Simulation summary

Q: What does DD-RSH-CAM + a hydrogenic model with r2SCAN's band mass give for Sc incorporated on the Mo sublattice (ScMo) in 3R-MoS₂ (remark: less sure for a partly filled d or f shell; this method missed its lab check)?
A: The acceptor level (0/-1) above Ev is 0.08 eV and the acceptor level (0/-1) below Ec is 1.24 eV.

Task: estimate the DD-PBE0 on r2SCAN geometries result for La_i in amorphous GeO₂ (lowest-energy site per supercell, averaged over supercells) (remark: not checked against measurements; a learned potential made the glass; charge or spin leaves the guest in some cells).
Answer: donor level (+1/0) above Ev 6.34 eV

Q: What does HISS give for S on Ge's site next to interstitial F in diamond-cubic Ge (space group Fd-3m) (net spin 1 μB at charge 0 and 0 μB at charge -1) (remark: one charge is never the lowest (negative U); it has rearranged away from the named sites; this method missed its lab check)?
A: The acceptor level (0/-1) above Ev is 0.86 eV and the acceptor level (0/-1) below Ec is 0.20 eV.

Q: What does DD-RSH-CAM give for an interstitial Pt atom (Ptᵢ) in ordered In₀.₅Al₀.₅P (space group P4̄m2, no. 115) (remark: a lower state may be missing; spin-orbit coupling matters here, and is left out; less sure for a partly filled d or f shell; a charge may not be stable; this method missed its lab check)?
A: The double donor level (+2/+1) above Ev is 0.02 eV and the double donor level (+2/+1) below Ec is 2.36 eV.

Q: What does DD-r2SCAN give for substitutional Cl (ClC) in cubic diamond (C) (net spin moment: 2 μB for charge +1, 3 μB for charge 0) (remark: the spin is unsure)?
A: The donor level (+1/0) above Ev is 2.75 eV and the donor level (+1/0) below Ec is 2.83 eV.

Q: What does DD-r2SCAN give for the vacancy-O pair (VN–ON) in beta-Si₃N₄ (at N sites with 3 Si neighbors (average 1.73 Å) and 3 Si neighbors (average 1.74 Å), spin moment 1 μB in the +1 charge state and 0 μB in the 0 charge state) (remark: one charge is never the lowest (negative U))?
A: The donor level (+1/0) above Ev is 2.30 eV and the donor level (+1/0) below Ec is 4.65 eV.

Task: estimate the r2SCAN with HSE06 band edges + a polaron self-interaction correction result for Ta on Ba's site in rhombohedral BaTiO3 (space group R3m) (remark: spin-orbit coupling matters here, and is left out; less sure for a partly filled d or f shell; the host's gap is unsure).
Answer: triple donor level (+3/+2) above Ev 3.42 eV and triple donor level (+3/+2) below Ec 0.54 eV

Q: What does r2SCAN+rVV10 + SOC give for Cl on N's site beside a vacancy of N in free-standing monolayer h-BN (remark: such values missed their lab check)?
A: The double donor level (+2/+1) above Ev is -1.84 eV, the (+2/+1) charge transition level relative to the vacuum level is -7.88 eV, the donor level (+1/0) above Ev is 0.80 eV, the (+1/0) charge transition level relative to the vacuum level is -5.24 eV, the acceptor level (0/-1) above Ev is 3.16 eV and the (0/-1) charge transition level relative to the vacuum level is -2.88 eV.

Q: What does DD-r2SCAN give for the Ga-C pair (GaAl–CN) in AlN (charge-state-specific ground-state geometry) (remark: its two charges lie on unlike sites or axes; not checked against measurements)?
A: The acceptor level (0/-1) above Ev is 2.22 eV, the linear pressure coefficient of ε(0/-1) − E_VBM is 4 meV/GPa and the pressure coefficient of the energy separation from the (0/-1) level up to the CBM is 40 meV/GPa.

Q: What does HSE06 on r2SCAN geometries give for Ga_i in amorphous Ta₂O₅ (lowest-energy site per supercell, averaged over supercells) (remark: not checked against measurements; a learned potential made the glass; a charge between them is left out, as it didn't stay on the guest)?
A: The transition level (+3/+1) above Ev is 3.62 eV.

Task: estimate the hybrid DFT (HSE06) result for Ta on Al's site in Ga7AlAs8 (space group F-43m) (an ordered alloy) (remark: spin-orbit coupling matters here, and is left out; less sure for a partly filled d or f shell; a charge may not be stable).
Answer: double donor level (+2/+1) above Ev 0.16 eV and double donor level (+2/+1) below Ec 1.32 eV

Task: estimate the hybrid DFT (HSE06) result for the Ni-Zn pair (Niᵢ–Zn_Si) in Si (charge-state-specific ground-state geometry) (remark: the spin is unsure).
Answer: acceptor level (0/-1) above Ev 0.64 eV, linear pressure coefficient of ε(0/-1) − E_VBM 16 meV/GPa and pressure coefficient of the energy separation from the (0/-1) level up to the CBM -34 meV/GPa

Q: What does r2SCAN with HSE06 band edges give for Ta on C's site in Si2CN4 (space group Aea2) (remark: spin-orbit coupling matters here, and is left out; less sure for a partly filled d or f shell; the host's gap may be too narrow; this method missed its lab check)?
A: The double donor level (+2/+1) above Ev is 0.80 eV and the double donor level (+2/+1) below Ec is 4.97 eV.

Task: estimate the r2SCAN with HSE06 band edges result for an interstitial Pd atom (Pdᵢ) in ordered Ga₀.₂₅Al₀.₇₅P (space group P4̄3m, no. 215) (ordered alloy) (remark: a lower state may be missing; less sure for a partly filled d or f shell; a charge may not be stable).
Answer: double donor level (+2/+1) above Ev 0.09 eV, double donor level (+2/+1) below Ec 2.22 eV, donor level (+1/0) above Ev 0.11 eV and donor level (+1/0) below Ec 2.19 eV

Task: estimate the hybrid DFT (HSE06) result for interstitial Fe in cristobalite-like GeSe2 (space group I-42d) (remark: a lower state may be missing; less sure for a partly filled d or f shell; the host's gap may be too narrow; this method missed its lab check).
Answer: double donor level (+2/+1) above Ev 1.06 eV, double donor level (+2/+1) below Ec 1.39 eV, donor level (+1/0) above Ev 1.97 eV and donor level (+1/0) below Ec 0.48 eV

Task: estimate the hybrid DFT (HSE06) result for Cu incorporated on the Mg sublattice (CuMg) in ordered Mg₀.₁₂₅Zn₀.₈₇₅Se (space group F4̄3m, no. 216) (ordered alloy) (remark: less sure for a partly filled d or f shell; the host's gap may be too narrow; this method missed its lab check).
Answer: acceptor level (0/-1) above Ev 0.86 eV and acceptor level (0/-1) below Ec 1.63 eV

Task: estimate the DD-RSH-CAM result for P on Bi's site in Aurivillius-phase SrBi2Ta2O9 (space group Cmc21).
Answer: transition level (+2/0) above Ev 3.37 eV and transition level (+2/0) below Ec 1.06 eV

Task: estimate the DD-RSH-CAM result for As on O's site in YAG (Y3Al5O12) (space group Ia-3d) (remark: an unsure finite-size correction; the carriers may be the host's own; a charge may not be stable; the host's gap may be too wide; this method missed its lab check).
Answer: transition level (+7/+5) above Ev 1.61 eV and transition level (+7/+5) below Ec 6.47 eV

Task: estimate the HSE06 on r2SCAN geometries result for Rh_i in amorphous MgAl₂O₄ (lowest-energy site per supercell, averaged over supercells) (remark: not checked against measurements; a learned potential made the glass).
Answer: triple donor level (+3/+2) above Ev 1.54 eV, double donor level (+2/+1) above Ev 2.29 eV, donor level (+1/0) above Ev 3.40 eV and acceptor level (0/-1) above Ev 3.71 eV

Q: What does dielectric-dependent range-separated hybrid r2SCAN give for Ti_W in free-standing monolayer 2H-WSe₂ under 2% biaxial tensile strain (remark: such values missed their lab check)?
A: The double acceptor level (-1/-2) above Ev is 1.93 eV, the double acceptor level (-1/-2) below Ec is 0.36 eV and the (-1/-2) charge transition level relative to the vacuum level is -3.92 eV.

Task: estimate the r2SCAN with HSE06 band edges result for an interstitial P atom (Pᵢ) in inverse spinel Zn₂SnO₄ (space group P4₁22, no. 91) (remark: a lower state may be missing; an unsure finite-size correction; the host's gap may be too narrow).
Answer: transition level (+5/+3) above Ev 1.94 eV and transition level (+5/+3) below Ec 1.33 eV

Q: What does r2SCAN+rVV10 with HSE06 band edges give for an interstitial Ta atom (Taᵢ) in rhombohedral Bi₂Te₃ (space group R3̄m, no. 166) (remark: a lower state may be missing; spin-orbit coupling matters here, and is left out; less sure for a partly filled d or f shell; a charge may not be stable; an unsure finite-size correction; this method missed its lab check)?
A: The transition level (+5/+4) above Ev is 0.17 eV and the transition level (+5/+4) below Ec is 0.68 eV.

Q: What does DD-RSH-CAM give for Be on Zr's site in HfZrO4 (space group P-1) (an ordered alloy)?
A: The double donor level (+2/+1) above Ev is 1.66 eV and the double donor level (+2/+1) below Ec is 4.87 eV.

Task: estimate the hybrid DFT (HSE06) result for the Mg-C pair (MgAl–CAl) in sapphire (Al₂O₃) (charge-state-specific ground-state geometry) (remark: its two charges lie on unlike sites or axes; not checked against measurements).
Answer: donor level (+1/0) above Ev 0.99 eV, linear pressure coefficient of ε(+1/0) − E_VBM -9 meV/GPa and pressure coefficient of the energy separation from the (+1/0) level up to the CBM 60 meV/GPa

Q: What does hybrid DFT (HSE06) give for the Ga-Ga pair (GaSn–GaSn) in rutile SnO₂ (space group P4₂/mnm, no. 136) (charge-state-specific ground-state geometry) (remark: the pair may not be bound; not checked against measurements)?
A: The double acceptor level (-1/-2) above Ev is 1.43 eV, the linear pressure coefficient of ε(-1/-2) − E_VBM is 0 meV/GPa and the pressure coefficient of the energy separation from the (-1/-2) level up to the CBM is 55 meV/GPa.

Q: What does r2SCAN with HSE06 band edges give for N on O's site in PbZrO3 (space group Pbam) (on the 4f site with 2 Zr neighbours at a mean 2.05 Å) (remark: an unsure finite-size correction; the host's gap is unsure; this method missed its lab check)?
A: The transition level (+5/+2) above Ev is 1.08 eV and the transition level (+5/+2) below Ec is 2.77 eV.

Task: estimate the PBEsol on r2SCAN geometries result for Ga_i in amorphous LaAlO₃ (lowest-energy site per supercell, averaged over supercells) (remark: not checked against measurements; a learned potential made the glass).
Answer: transition level (+3/+1) above Ev 2.05 eV

Task: estimate the DD-RSH-CAM result for Au incorporated on the Ta sublattice (AuTa) in LiNbO3-type LiTaO₃ (remark: spin-orbit coupling matters here, and is left out; less sure for a partly filled d or f shell; a charge may not be stable).
Answer: donor level (+1/0) above Ev 1.94 eV, donor level (+1/0) below Ec 4.60 eV, acceptor level (0/-1) above Ev 3.19 eV, acceptor level (0/-1) below Ec 3.35 eV, double acceptor level (-1/-2) above Ev 3.20 eV and double acceptor level (-1/-2) below Ec 3.34 eV

Task: estimate the r2SCAN with HSE06 band edges result for an interstitial Al atom (Alᵢ) in sinoite (Si₂ON₂) (remark: a lower state may be missing; the guest may have taken a host atom's site; the host's gap may be too narrow).
Answer: donor level (+1/0) above Ev 3.77 eV and donor level (+1/0) below Ec 2.84 eV

Q: What does hybrid DFT (HSE06) give for Rh incorporated on the Sc sublattice (RhSc) in bixbyite Sc₂O₃ (Wyckoff 8a site, 6-fold coordinated by O, mean neighbour distance 2.12 Å) (remark: less sure for a partly filled d or f shell; the host's gap may be too narrow)?
A: The double donor level (+2/+1) above Ev is 0.73 eV, the double donor level (+2/+1) below Ec is 4.98 eV, the donor level (+1/0) above Ev is 1.66 eV, the donor level (+1/0) below Ec is 4.05 eV, the acceptor level (0/-1) above Ev is 4.05 eV and the acceptor level (0/-1) below Ec is 1.66 eV.

Q: What does DFT (r2SCAN) give for Sb incorporated on the Y sublattice (SbY) in cubic Y₂O₃ (space group Ia3̄, no. 206) (Y sublattice position coordinated by 6 O atoms, mean separation 2.28 Å, total spin magnetization 1 μB (charge state +1), 0 μB (charge state 0)) (remark: one charge is never the lowest (negative U); this method missed its lab check)?
A: The donor level (+1/0) above Ev is 1.97 eV and the donor level (+1/0) below Ec is 2.70 eV.

Q: What does G₀W₀@r2SCAN + r2SCAN+rVV10 relaxation energies give for Rh on Al's site in AlSb (space group F-43m) (remark: spin-orbit coupling matters here, and is left out; less sure for a partly filled d or f shell; not converged with the cell's size; not checked against measurements)?
A: The donor level (+1/0) above Ev is 0.63 eV and the acceptor level (0/-1) above Ev is 0.99 eV.